Task: estimate the RPBE ΔSCF on r2SCAN+rVV10 geometries result for a surface Ir atom (bonded to 9 Ir, and to I of the adsorbate; 1.2 Å below the adsorbate-free surface's top heavy atom; one of 5 alike) beside reacted TiI4 (split into I3Ti (on Ir and O) and I (on Ir)) on Ir(111) slab with a p(2×2) array of O adatoms in threefold fcc positions (¼ monolayer) (0.98 nm⁻² coverage) (remark: its lab check passed, but had no case like this; other products may be lower).
Answer: Ir 4f7/2 binding energy (referenced to the Fermi level, calibrated to one measured line) 60.45 eV and Ir 4f7/2 core-level shift with respect to the substrate line -0.36 eV